DFT results

crystal & symmetry & case & functional & remark & ΔE$_{sub}$ [eV] \\
\hline
monoclinic Ga$_{2}$In$_{6}$As$_{5}$Sb$_{3}$ & Cm, #8 & point defect P$_{\mathrm{Sb}}$ (site 2 of 3), 1 of 6 replaced & MS0 & doubtful: it includes the strain energy of another functional's geometry & -0.02 \\
cotunnite hafnium(IV) oxide & - & point defect Cu$_{\mathrm{Hf}}$, 1 of 16 replaced & r2SCAN+D3(BJ)-ATM & doubtful & 11.93 \\
tetragonal ZnCdTe$_{2}$ & P$\bar{4}$m2, #115 & point defect Mn$_{\mathrm{Zn}}$, 1 of 8 replaced & r2SCAN meta-GGA & - & -0.11 \\
rhombohedral Nb$_{2}$Ta$_{2}$HfC$_{5}$ & R$\bar{3}$m, #166 & point defect Ti$_{\mathrm{Ta}}$, 1 of 8 replaced & r2SCAN meta-GGA & - & -0.90 \\
MoSi2-type AlAu$_{2}$ & - & point defect Zn$_{\mathrm{Al}}$, 1 of 16 replaced & GGA-PBEsol & - & 0.66 \\
monoclinic Ga$_{2}$Au$_{5}$Ge$_{2}$ & C2/m, #12 & point defect Zn$_{\mathrm{Ga}}$, 1 of 6 replaced & HSE06 hybrid DFT & - & -0.08 \\
orthorhombic SnMgRbCs & Amm2, #38 & point defect Sb$_{\mathrm{Sn}}$ (site 1 of 2), 1 of 8 replaced & TM & doubtful: it includes the strain energy of another functional's geometry & -0.74 \\
tetragonal Ir$_{4}$La$_{2}$AsP$_{3}$ & P$\bar{4}$m2, #115 & point defect Sn$_{\mathrm{As}}$, 1 of 4 replaced & r2SCAN+SOC & doubtful: it includes the strain energy of another functional's geometry & 1.55 \\
tetragonal Ni$_{3}$CoSc$_{4}$ & P4/mmm, #123 & point defect Fe$_{\mathrm{Ni}}$ (site 2 of 2), 1 of 12 replaced & GGA-PBEsol & - & 0.74 \\
Hf2Nb2S7Te & Cm & As substituting for S (site 2 of 7), 1 in 14 & rVV10 & - & 1.75 \\
orthorhombic Ag$_{2}$PO$_{4}$ & Fddd, #70 & point defect As$_{\mathrm{P}}$, 1 of 6 replaced & AM05 & doubtful: it includes the strain energy of another functional's geometry & 4.02 \\
cadmium germanium diphosphide chalcopyrite & - & point defect N$_{\mathrm{P}}$, 1 of 16 replaced & r2SCAN meta-GGA & - & 1.04 \\
trigonal Bi$_{2}$In$_{2}$Te$_{5}$ & P$\bar{3}$m1, #164 & point defect Pb$_{\mathrm{In}}$, 1 of 8 replaced & MACE-MPA-0 (machine-learned potential) & doubtful: it includes the strain energy of another functional's geometry & -0.12 \\
A15 Mo$_{3}$Ge & - & point defect Ta$_{\mathrm{Mo}}$, 1 of 24 replaced & PET-OMat-S (machine-learned potential) & - & -0.18 \\
monoclinic SnHf$_{5}$Sb$_{2}$ & C2/c, #15 & point defect In$_{\mathrm{Sn}}$, 1 of 4 replaced & r2SCAN meta-GGA & - & 0.10 \\
beta-HgS & F-43m & Ta substituting for Hg, 1 in 16 & GGA-PBEsol & doubtful: two programs disagree under PBEsol & 0.13 \\
rhombohedral Zr$_{5}$Hf$_{3}$N$_{8}$ & R$\bar{3}$m, #166 & point defect Ta$_{\mathrm{Zr}}$ (site 3 of 3), 1 of 10 replaced & r2SCAN meta-GGA & - & 1.98 \\
tetragonal dimagnesium silicate & I4$_{1}$/amd, #141 & point defect Nb$_{\mathrm{Mg}}$, 1 of 8 replaced & MS-PBEl & doubtful: it includes the strain energy of another functional's geometry & 4.22 \\
chalcopyrite CuGaS2 & I-42d & Be substituting for Cu, 1 in 8 & r2SCAN+rVV10 & - & 0.58 \\
Sc4SnBiN2 & P-6m2 & P substituting for N, 1 in 8 & GGA-PBEsol & - & 1.69 \\
hexagonal GaAuSc & P$\bar{6}$m2, #187 & point defect Si$_{\mathrm{Ga}}$, 1 of 12 replaced & r2SCAN+SOC & doubtful: it includes the strain energy of another functional's geometry & 0.04 \\
tetragonal AgNiCaGe & P4/nmm, #129 & point defect Si$_{\mathrm{Ge}}$, 1 of 8 replaced & DFT-LDA & doubtful: it includes the strain energy of another functional's geometry & -0.17 \\
trigonal Ga$_{6}$Ta$_{10}$N & P$\bar{3}$1m, #162 & point defect Al$_{\mathrm{Ga}}$, 1 of 12 replaced & r2SCAN meta-GGA & - & 0.15 \\
monoclinic ZnFr$_{2}$Te$_{2}$ & C2/c, #15 & point defect Bi$_{\mathrm{Te}}$, 1 of 12 replaced & DFT-LDA & doubtful: it includes the strain energy of another functional's geometry & 2.19 \\